Calculated properties

evGW@r2SCAN predicts that K₂AgCuTe₂ (P-6m2) has a computed lowest direct band-gap energy E<sub>dir</sub> of 1.548 eV.